clean (100) surface of TiN, reaction Mo(NMe2)4 → C8H23MoN4* + H* (by C-H scission, on the surface's metal atoms; Mo(NMe2)4 = tetrakis(dimethylamido)molybdenum) at a full inhibitor layer of bis(dimethylamino)dimethylsilane (bound by SiMe2(NMe2)2 → SiC4H12N* + C2H6N*; 1.1 per nm²), 1.78 nm² surface unit cell
functional: r²SCAN+rVV10
remark: its electronic state is in doubt
Bader partial charge on the reacting Ti atom in the transition-state structure: 1.83 e
Bader partial charge on the reacting C atom in the transition-state structure: 0.12 e
Bader partial charge on the reacting H atom in the transition-state structure: -0.26 e